{"compound": "rhombohedral SnCd4S4Te", "space_group": "R3m", "method": "AM05", "calculated VBM–CBM gap [eV]": 0.00}
{"compound": "monoclinic InCd2LiTeSe3", "space_group": "Cm", "method": "hybrid DFT (HSE06)", "density [g cm⁻³]": 5.055, "mean NN distance [Å]": 2.622, "a [Å]": 8.734, "b lattice parameter [Å]": 8.777, "cell parameter along the c axis [Å]": 7.462, "angle β between the conventional lattice vectors a and c [degrees]": 125.2}
{"compound": "rhombohedral Al5Ga2P4Sb3", "space_group": "R3m", "system": "+3% (11-20) biaxial strain", "method": "DFT (r2SCAN)", "remark": "without LO-TO splitting", "highest phonon wavenumber at q = 0 (without LO–TO splitting) [cm^-1]": 423}
{"compound": "monoclinic In2GeBi2", "space_group": "C2/m", "method": "DFT (PBEsol)", "remark": "doubtful", "DOS near EF (about ±0.2 eV) [states/eV per atom]": 0.363}
{"compound": "tetragonal OI2", "space_group": "I4_1/amd", "method": "DFT (LDA)", "remark": "doubtful", "volume [A^3/atom]": 24.6}
{"compound": "monoclinic SnZnY2N4", "space_group": "Pm", "method": "MACE-MPA-0+D3(BJ) (machine-learned potential)", "modulus of rigidity (Hill average) [GPa]": 26.62, "aggregate Young's modulus Y (VRH) [GPa]": 72.24, "Poisson's ratio (Hill)": 0.357, "longitudinal wave velocity of the polycrystalline aggregate [km/s]": 4.664, "transverse sound velocity vt of the polycrystalline aggregate [km/s]": 2.199, "Debye temperature ΘD from the average sound velocity [K]": 293.9}
{"compound": "rhombohedral ordered Ge0.125Si0.875", "space_group": "R3", "system": "lattice fixed to that of SnSi7", "method": "hybrid DFT (HSE06)", "remark": "doubtful", "calculated smallest valence-to-conduction band gap at the same k-point [eV]": 0.319}
{"compound": "monoclinic ThAgLiRb2O4", "space_group": "Cm", "method": "hybrid DFT (HSE06)", "density [g cm⁻³]": 5.996, "mean NN distance [Å]": 2.234, "a [Å]": 13.21, "b lattice parameter [Å]": 3.699, "cell parameter along the c axis [Å]": 7.973, "angle β between the conventional lattice vectors a and c [degrees]": 124.2}
{"compound": "triclinic H2InI5", "space_group": "P1", "method": "r2SCAN+D3(BJ)", "density [g cm⁻³]": 4.297, "mean NN distance [Å]": 2.119, "a [Å]": 5.922, "b lattice parameter [Å]": 7.495, "cell parameter along the c axis [Å]": 7.613, "average first-shell bond length around the I site [Å]": 2.253}
{"compound": "orthorhombic Ga3In2BN6", "space_group": "Pmm2", "method": "hybrid DFT (HSE06)", "electron band mass [mₑ]": 0.21}
{"compound": "Cu2ZrCl6", "space_group": "R-3", "method": "rVV10", "remark": "doubtful", "electron band mass [mₑ]": 1.86}
{"compound": "tetragonal Ga3La2Mg", "space_group": "P4/mmm", "method": "DFT (r2SCAN)", "formation energy per atom [eV per atom]": -0.48}
{"compound": "monoclinic AuAg5Fr2S4", "space_group": "C2/m", "method": "DFT (PBEsol)", "density [g cm⁻³]": 5.886, "mean NN distance [Å]": 2.568, "a [Å]": 15.95, "b lattice parameter [Å]": 5.832, "cell parameter along the c axis [Å]": 10.22, "angle β between the conventional lattice vectors a and c [degrees]": 128.9}
{"compound": "OsPt5", "space_group": "Cmmm", "method": "DFT (r2SCAN)", "a [Å]": 3.897, "b lattice parameter [Å]": 11.88, "cell parameter along the c axis [Å]": 3.905, "density [g cm⁻³]": 21.42, "mean NN distance [Å]": 2.743}
{"compound": "trigonal Ca2SrF6", "space_group": "P-31m", "system": "+1.6% biaxial (0001) strain at constant perpendicular cell length", "method": "DFT (PBEsol)", "remark": "without LO-TO splitting", "highest phonon wavenumber at q = 0 (without LO–TO splitting) [cm^-1]": 368}
{"compound": "monoclinic MoRe2S5Se", "space_group": "Cm", "method": "rVV10", "compression modulus [GPa]": 54}
{"compound": "monoclinic ordered Ta0.5Nb0.5As2", "space_group": "Cm", "system": "+3% [001] uniaxial strain", "method": "DFT (PBEsol)", "volume [A^3/atom]": 18.0}
{"compound": "PdSiS3", "space_group": "C2/m", "method": "DFT (LDA)", "remark": "doubtful: it includes the strain energy of another functional's geometry", "formation energy per atom [eV per atom]": -0.63}
{"compound": "IrGe2", "space_group": "Fm-3m", "method": "hybrid DFT (HSE06)", "calculated VBM–CBM gap [eV]": 0.00}
{"compound": "trigonal Ti3STe5", "space_group": "P3m1", "method": "r2SCAN+rVV10", "lowest optical phonon frequency at Γ (imaginary shown as negative) [cm^-1]": 20.71}
{"compound": "Ti2MoCu", "space_group": "P4/mmm", "method": "SevenNet-0 (machine-learned potential)", "lowest optical phonon frequency at Γ (imaginary shown as negative) [cm^-1]": 88.75}
{"compound": "hexagonal CuAuCa2P2", "space_group": "P-6m2", "method": "SevenNet-0 (machine-learned potential)", "formation energy per atom [eV per atom]": -0.88}
{"compound": "CsCl-type BaTe", "system": "P = 1.5 GPa", "method": "hybrid DFT (HSE06)", "calculated VBM–CBM gap [eV]": 1.39}
{"compound": "SrHN", "space_group": "Cmcm", "method": "PET-MAD-S 1.6 (machine-learned potential)", "formation energy per atom [eV per atom]": -0.82}
{"compound": "cinnabar-type CdTe", "method": "B3LYP", "calculated smallest valence-to-conduction band gap at the same k-point [eV]": 1.284, "observed": "CdTe (F-43m): band gap = 1.47 eV (direct)"}
{"compound": "trigonal GaIn2Te2Se", "space_group": "P-3m1", "system": "+1.5% (11-20) biaxial strain", "method": "hybrid DFT (HSE06)", "remark": "doubtful", "DOS near EF (about ±0.2 eV) [states/eV per atom]": 0.420}
{"compound": "orthorhombic VK3O4", "space_group": "Imm2", "method": "hybrid DFT (HSE06)", "remark": "without LO-TO splitting", "highest phonon wavenumber at q = 0 (without LO–TO splitting) [cm^-1]": 892}
{"compound": "trigonal NbHfSi2C4", "space_group": "P3m1", "method": "DFT (PBEsol)", "DOS near EF (about ±0.2 eV) [states/eV per atom]": 0.380, "modulus of rigidity (Hill average) [GPa]": 56.52, "aggregate Young's modulus Y (VRH) [GPa]": 154.2, "single-crystal elastic constant C11 [GPa]": 312.2, "single-crystal elastic constant C12 [GPa]": 111.9, "single-crystal elastic constant C13 [GPa]": 121.9}
{"compound": "cubic SnCo2Mn", "space_group": "Fm-3m", "system": "[110]–[001] shear strain: +2.25%", "method": "DFT (LDA)", "DOS near EF (about ±0.2 eV) [states/eV per atom]": 0.345, "average vF [10⁵ m/s]": 5.002, "spin polarization around the Fermi energy [%]": 66.94, "maximum local spin moment [μ_B]": 2.993, "strain-induced change in total energy [meV per atom]": 2.387, "τ [GPa]": 2.732, "observed": "unstrained SnCo2Mn (L2_1, Fm-3m): ordered moment = 3.6 μB (for Mn)"}
{"compound": "VSn3O8", "space_group": "Immm", "method": "MACE-MPA-0 (machine-learned potential)", "Debye temperature ΘD from the average sound velocity [K]": 515.4}
{"compound": "tetragonal Hg4SSeTe2", "space_group": "I-42m", "system": "+1.2% [110] uniaxial strain", "method": "BEEF-vdW", "volume [A^3/atom]": 34.1}
{"compound": "Cs3LaY2S6", "space_group": "Cm", "method": "DFT (r2SCAN)", "remark": "doubtful", "harmonic mean of the directional hole effective masses [mₑ]": 0.841}